1. hydroxylated cubic bixbyite Y₂O₃(111) (3.1 bridging OH/nm²), surface Y atom (bonded to 5 O, and to O of the adsorbate; 1.5 Å below the adsorbate-free surface's top heavy atom; one of 2 alike) beside reacted acetic acid (split into C2H3O2 (on Y) and H (on O)), coverage = 0.52/nm2: HSE06 ΔSCF on r2SCAN+rVV10 geometries (remark: its lab check passed, but had no case like this; its calibration, in a metal, may not carry over; other products may be lower; less sure for a transition metal in a compound) BE(Y 3d5/2) relative to E_vac of the surface prior to adsorption (single-line experimental calibration) 160.62 eV
2. reaction 5 Ti(CH3)Cl3(g) + 54 SiH2I2(g) → Ti5Si3(s) + 36 SiHI3(g) + 15 SiH3Cl(g) + 11 H2(g) + 5 CH4(g): rev-vdW-DF2 (remark: this method missed its lab check, putting depositions too far uphill) ZPE-uncorrected reaction energy (electronic energies only) -3.98 eV, reaction free energy at 200 °C with each gas at 1 bar -5.48 eV, reaction free energy at 300 °C with each gas at 1 bar -5.81 eV, reaction free energy at 400 °C with each gas at 1 bar -6.22 eV
3. α-cristobalite SiO₂(101) surface with 4.9 single silanol groups per nm², C atom (in C10H26MoN3O; bonded to N and 3 C; one of 2 alike) of the adsorbed product of the step O-Mo(NtBu)2(NMe2)* + H2O → O-Mo(NtBu)(NHtBu)(NMe2)(OH)* (earlier: Mo(NtBu)2(NMe2)2 binds at O-H and loses NMe2 as HNMe2), coverage = 0.61/nm2: r2SCAN+rVV10 (remark: the product may have lower forms) internuclear distance of the carbon-nitrogen bond 1.47 Å, shortest C–C bond length 1.52 Å, maximum C–C bond length 1.53 Å, height h above the top non-H atom of the adsorbate-free slab 3.8 Å
4. TaAs (I41md), free-standing 4.1 nm thick (001) film, 28 atomic layers, unlike faces with the top one Ta-terminated, 300 K, current along the more conductive in-plane <100> axis, by projection on atomic spheres: r2SCAN (remark: the relaxation wasn't fully converged; magnetic here, unlike the bulk, perhaps spuriously; its moments are unsure) fraction of the ballistic conductance carried by layer 1 from the top (Ta) 18.6 %, fraction of the ballistic conductance carried by layer 2 from the top (As) 2.0 %, fraction of the ballistic conductance carried by layer 3 from the top (Ta) 11.1 %, fraction of the ballistic conductance carried by layer 4 from the top (As) 1.2 %, fraction of the ballistic conductance carried by layer 5 from the top (Ta) 8.2 %, fraction of the ballistic conductance carried by layer 6 from the top (As) 0.8 %
5. ordered Hf₀.₅Zr₀.₅O₂ (Pc), vacancy on the hafnium sublattice (V(Hf)), N↑ − N↓ equivalent to 0 μB at q = -2 and 1 μB at q = -3, higher-lying local minimum at q = -3: DD-r2SCAN (remark: a lower electronic state was found; one charge is never the lowest (negative U); one vibration describes it poorly; such values missed their lab check) HR factor, q = -2, starting at the q = -3 geometry 34, effective vibrational quantum ħΩ at charge -2 along the generalized coordinate Q between charge states -2 and -3 87 meV, effective vibrational quantum ħΩ at charge -3 along the generalized coordinate Q between charge states -2 and -3 50 meV
6. α-Al2O3 (R-3c), Ga on Al's site next to Y on Al's site, in its lowest form at each charge: r2SCAN (remark: the supercell may bias an open shell's anisotropy; not checked against measurements) lowest of the three principal elastic dipole components, charge +1, Fermi level pinned to the VBM (positive = lattice dilation) 25.1 eV, middle principal elastic dipole moment at charge +1, Fermi level at VBM (sign convention: positive expands the crystal) 26.0 eV, largest elastic dipole eigenvalue at charge +1, Fermi energy at the valence-band maximum (positive if the lattice expands) 29.5 eV
7. a-In-Ga-O (cation ratio In:Ga = 1:1), O atom (bonded to 3 In at 2.07 to 2.16 Å), quenched, defect-free, sample ID 8: r2SCAN with semicore states (remark: such values missed their lab check; a learned potential made the glass; the sign means little, as η is near 1) electric quadrupole coupling constant C_Q of the O-17 nucleus 2.92 MHz
8. H-passivated Ge(100)-2×1 surface made up of H–Ge–Ge–H dimers, band of the antisymmetric deformation of CH3 bonded to C (2 modes per cell) at the reacting site after the step Ge-H* + Hf(NEtMe)4 → Ge-NEtMe* + HfH(NEtMe)3, cell area 1.3 nm²: r2SCAN+rVV10 (remark: the product may have lower forms) harmonic frequency ω of the band's lowest-frequency mode 1475 cm-1, highest harmonic normal-mode frequency within the band 1492 cm-1